r2SCAN+rVV10 gives the band of the umbrella of CH3 bonded to C (4 modes per cell) at the reacting site after the step SiH3(NiPr2) → SiH3* + NiPr2* on adsorbate-free Mo(110) (cell area 1.1 nm²) (remark: such values missed their lab check in r2SCAN+rVV10; the product may have lower forms) a harmonic wavenumber (intensity-weighted mean) of 1389 cm-1 and a harmonic wavenumber with D in place of H of 1111 cm-1.

LAK ΔSCF on r2SCAN geometries predicts that an In atom (with a share of the trapped electrons; neighbours O at 2.19, 2.22, 2.26, 2.29 and 2.64 Å; nearest metal Ga at 2.66 Å; 1.75 Å from the defect) at an O vacancy (charge 0; the missing O was bonded to 1 In and 2 Ga; nearest metals In at 1.8 Å, Ga at 1.8 Å, Ga at 2.7 Å, Ga at 3.0 Å and In at 3.6 Å) in amorphous In-Ga oxide (In:Ga = 2:1) (remark: not checked against measurements; a learned potential made the glass; the structure isn't a minimum in HSE06; it may ionize in a larger cell) has a core-level In 3d binding-energy shift (relative to its element's mean in the defect-free film) of -0.50 eV.

harmonic transition-state theory on optB88-vdW//rev-vdW-DF2 predicts that the reaction Al(C2H5)3* → Al(C2H5)2* + C2H5* on Al-terminated γ-TiAl(110) precovered with 8.8 Cl per nm² (surface cell area 1.37 nm²) (remark: the same calculation in rev-vdW-DF2 missed its lab check on clean surfaces' barriers; the surface itself rearranges; counts from the reactant's rearranged layer; the top may be too high, as its layer is in a higher form than the reactant's; the search may have missed a lower arrangement of the layer; may include a further rebuilding of the surface; the layer is metastable; any barrier to entering the layer is left out; may be too fast, as any rise to the separated fragments isn't counted) has a log10 of the reaction probability per collision from the gas (300 °C, if the layer doesn't block it) of -3.1.

rev-vdW-DF2 predicts that Al(CH$_{3}$)$_{3}$Cl* dissociation into Al(CH$_{3}$)$_{2}$Cl* and CH$_{3}$* on W(110) has a Al-C distance in the transition state (breaking bond) of 2.90 Å, a magnitude of the transition state's imaginary frequency (rigid slab) of 129 cm-1 and a net Bader charge on the adsorbate in the transition state of -0.83 e.

r2SCAN+rVV10//rev-vdW-DF2 predicts that Al(N(CH3)2)2(dmap) adsorbed on Al-terminated Ni2Al3(10-11) (dmap: 1-dimethylamino-2-propoxide) (remark: the same calculation in rev-vdW-DF2 missed its lab check on binding energies) has a harmonic free energy of adsorption at 10 Pa (200 °C) of -1.53 eV, a harmonic free energy of adsorption at 10 Pa (300 °C) of -1.19 eV and a harmonic free energy of adsorption at 10 Pa (400 °C) of -0.86 eV.

TASK gives an O vacancy near the interface of amorphous La2O3 on amorphous HfO2 (4.1 Å into the amorphous HfO2 from interface 2, at a site bonded to 3 Hf) (remark: one site in one model; a nearby site is lower; a lower state of another sort isn't counted; a lower structure may be missing; the same calculation in HSE06 missed its lab check) an effective correlation energy U (charge +1) of 0.26 eV.

RPBE//rev-vdW-DF2 gives the reaction Al(CH3CH(CH2)CH3)(iPr-amd)* → Al(iPr-amd)* + CH3CH(CH2)CH3* on Al/Cu-terminated η2-CuAl(001) (axes b < c < a) (iPr-amd: N,N'-diisopropylacetamidinate) (remark: this method puts whole depositions too far uphill) a reaction energy (each species adsorbed separately) of -0.04 eV.

HSE06 gives a complex of Mg replacing B and Si replacing B in h-boron nitride (space group No. 194) (at the measured lattice, charge +1, spin 1/2, about C1 symmetry, nucleus: Mg with 4 N at 1.92 to 2.19 Å, part of the defect, 2.0 Å from the atom with the most spin) a quadrupole coupling eQVzz/h of ²⁵Mg of 11.6 MHz, a field-gradient asymmetry η of 0.03, a net spin on the atom (in its Voronoi cell) of 0.003 electrons, a net s spin on the atom (in its PAW sphere) of -0.003 electrons, a net p spin on the atom (in its PAW sphere) of 0.001 electrons and a net d spin on the atom (in its PAW sphere) of 0.003 electrons.

DD-PBE0 on HSE06 geometries gives P on In's site in zinc-blende InP (space group F-43m) (charge +1, spin 1/2, about C3v symmetry, nucleus: P with 1 P at 2.28 Å and 3 In at 2.62 to 2.66 Å, 3.98 Å from the atom with the most spin, mean of 3 alike) (remark: its structure isn't quite that of the measured centre) a net spin on the atom (in its Voronoi cell) of 0.073 electrons.

HSE06 on r2SCAN+rVV10 geometries gives perovskite SrTiO$_{3}$ with 4 Sr replaced by Ca and 4 Ti by Zr in a supercell of 8 formula units (1 SQS cell, stress = 0) (remark: not checked against measurements; the perovskite cell's tilts and polarity may come from its cation order) an energy relative to 0.5 perovskite SrTiO3 + 0.5 perovskite CaZrO3 of 144.4 meV per formula unit.

optB88-vdW//rev-vdW-DF2 predicts that the Al(C$_{2}$H$_{5}$)$_{3}$* → Al(C$_{2}$H$_{5}$)$_{2}$* + C$_{2}$H$_{5}$* step on a mixed Al/Ni-terminated NiAl(110) slab carrying 1.2 co-adsorbed acac per nm² (1.64 nm² cell, acac: acetylacetonate) (remark: the same calculation in rev-vdW-DF2 missed its lab check on clean surfaces' barriers; the clean surface's cell may differ in width) has an energy of the transition state less that on the clean surface, both relative to the gas of -0.04 eV.

RPBE on r2SCAN geometries gives Zr diffusion via vacancies in cubic IrAl intermetallic (space group No. 221) (substituting for Al, as a complex with a vacant Al site) (remark: the same calculation in r2SCAN missed its lab check) an activation energy of diffusion at a fixed vacancy concentration of 2.76 eV.